Computed values

RuO2 [P42/mnm], Sr substituting for Ru, 1 in 8 by r2SCAN meta-GGA => unit-cell parameter a 4.616 Å, c-axis lattice parameter 3.122 Å, mean dopant–neighbour distance over the 6 closest atoms 2.298 Å, relative change in volume per atom 6.638 %
TiSi [Cmcm], (010) surface, 9.3 Å film by HSE12s => vacuum work function 3.49 eV
YPt2Al (10-10) [#194], 11.2 Å film by GGA-PBEsol => vacuum work function 3.75 eV
Sc6Zn2CS [#12] by PET-MAD-S 1.6 (machine-learned potential) => E_f -0.76 eV/atom
NbCoAl (010) [#62], 7.7 Å film by HSE06 hybrid DFT => N(E) within ~0.2 eV of EF 0.450 states/eV per atom
Sc3TlB [#221] by HSE06 hybrid DFT => N(E) within ~0.4 eV of EF 0.640 states/eV per atom
HfMoO4 [#141], neutral molybdenum-on-hafnium antisite defect (MoHf), 24-atom cell, from the pure elements by r2SCAN meta-GGA (remark: doubtful) => ΔEf 5.17 eV
Ag5Cu4 [#139] by MACE-MPA-0 (machine-learned potential) => wavenumber of the lowest-lying optical phonon at the Brillouin zone centre (negative if imaginary) 44.69 1/cm
BaIrRhB2 [#119], neutral barium self-interstitial (Ba(i)), 25-atom cell by HSE06 hybrid DFT => N(E) within ~0.4 eV of EF 0.276 states/eV per atom
SrNiSi2 (11-20) [#160], 5.8 Å film by r2SCAN meta-GGA => N(E) within ~0.2 eV of EF 0.459 states/eV per atom
LiCl [P42/mnm], (100) surface, 13.1 Å film by DFT-LDA (remark: doubtful: it includes the strain energy of another functional's geometry) => E_surf 0.22 J/m2
AgCuAl3 (110) [#107], 4.0 Å film by GGA-PBEsol => E_surf 1.27 J/m2
cubic Laves phase UIr2, lanthanum-for-uranium substitution (LaU), 1 in 8 by HISS => N(E) within ~0.4 eV of EF 0.585 states/eV per atom, spin polarization around the Fermi energy 15.87 %, largest single-site spin moment (m_max) 2.469 Bohr magnetons
BaPtGa3 [#107], neutral gallium vacancy (VGa) (4-fold site), 25-atom cell by DFT-LDA => N(E) within ~0.4 eV of EF 0.519 states/eV per atom
Co4Pt5Cu [P4/mmm], Fe substituting for Co (site 2 of 2), 25% Fe by r2SCAN meta-GGA => unit-cell parameter a 2.702 Å, c-axis lattice parameter 18.46 Å, mean dopant–neighbour distance over the 12 closest atoms 2.682 Å, relative change in volume per atom 0.821 %
Fe2NiAs (100) [#139], 7.0 Å film by GGA-PBEsol => E_surf 1.90 J/m2
NbRu5Si4 (110) [#123], 6.2 Å film by HSE06 hybrid DFT => vacuum work function 4.73 eV
Ru2RhPt [#99] by BEEF-vdW => N(E) within ~0.2 eV of EF 1.192 states/eV per atom, average band velocity magnitude at EF 4.523 10⁵ m/s
ordered Ta0.5Nb0.5N (11-20) [#187], 8.8 Å film by vdW-DF-cx (remark: doubtful: it includes the strain energy of another functional's geometry) => E_surf 3.63 J/m2
Y2LuSc3Pd6 [Immm] by r2SCAN meta-GGA => N(E) within ~0.4 eV of EF 0.615 states/eV per atom, highest Γ-point phonon frequency of the simulation cell 216.6 1/cm, formation energy referenced to the Fm-3m phases of YScPd2 and LuScPd2 0.203 meV/atom
Pb4MgS5 [#79] by GGA-PBEsol => volume per atom 24.3 Å3/atom
ordered Si0.5Ge0.25Sn0.25 [#40] by GGA-PBEsol => Hill-averaged shear modulus GH 32.94 GPa, Young's modulus (Voigt–Reuss–Hill average) 84.42 GPa, isotropic Poisson ratio (VRH) 0.281, theoretical Vickers hardness (Hv, empirical model) 4.974 GPa, polycrystalline P-wave velocity 5.024 km/s, transverse sound velocity vt of the polycrystalline aggregate 2.771 km/s
B2 RhGa [Pm-3m], neutral Rh vacancy, 32-atom cell by OFR2 => N(E) within ~0.4 eV of EF 0.350 states/eV per atom
Ti2Ru (010) [#63], 19.8 Å film by GGA-PBEsol => E_surf 2.60 J/m2